Computed values

According to r²SCAN, CuDy3GeSe7 (space group P63) has an electronic part of the relative permittivity (εel) of 8.47, a lowest zone-centre optical mode frequency of 36 cm⁻¹, a highest zone-centre vibrational frequency including the LO shift of 303 cm⁻¹ and a mean polar phonon frequency of 110 cm⁻¹.
According to HSE, tetraphosphorus heptoxide (space group P1) has an electronic part of the relative permittivity (εel) of 2.48, a lowest zone-centre optical mode frequency of 54 cm⁻¹ and a highest zone-centre vibrational frequency including the LO shift of 1344 cm⁻¹.
At the r²SCAN level, NaLaS2 (space group R-3m) shows an electronic part of the relative permittivity (εel) of 4.80.
At the LDA level, BaSiN2 (space group Cmce) shows an electronic part of the relative permittivity (εel) of 5.39, a lowest zone-centre optical mode frequency of 75 cm⁻¹, a highest zone-centre vibrational frequency including the LO shift of 1083 cm⁻¹ and a mean polar phonon frequency of 175 cm⁻¹.
At the r²SCAN level, ilmenite NaBiO3 (space group R-3) shows an electronic part of the relative permittivity (εel) of 4.01, a lowest zone-centre optical mode frequency of 99 cm⁻¹ and a highest zone-centre vibrational frequency including the LO shift of 581 cm⁻¹.
At the r²SCAN level, HfPbS3 (space group R3c) shows an electronic part of the relative permittivity (εel) of 9.70.
At the r²SCAN level, vanadium(V) oxide (space group Pbcm) shows an electronic part of the relative permittivity (εel) of 7.90. In the lab, V2O5 (Pmmn) shows an electronic permittivity of 4.
At the r²SCAN level, KMg4(BO3)3 (space group P2/c) shows an electronic part of the relative permittivity (εel) of 2.30, a lowest optical phonon frequency of 52 cm⁻¹, a highest zone-centre vibrational frequency including the LO shift of 1425 cm⁻¹ and a polar coupling factor 1/ε(∞) − 1/ε(0) of 0.249.
At the r²SCAN level, BiBa2SbO6 (space group C2/m) shows an electronic part of the relative permittivity (εel) of 4.90, a lowest optical phonon frequency of 44 cm⁻¹ and a highest zone-centre vibrational frequency including the LO shift of 684 cm⁻¹.
At the r²SCAN level, HgGaBSe4 (space group I-4) shows an electronic part of the relative permittivity (εel) of 8.46.
At the r²SCAN level, Zn3BeTe4 (space group I-42m) shows an electronic part of the relative permittivity (εel) of 7.61.
According to r²SCAN, bismuth sulfide iodide (space group Pnma) has an electronic part of the relative permittivity (εel) of 7.42.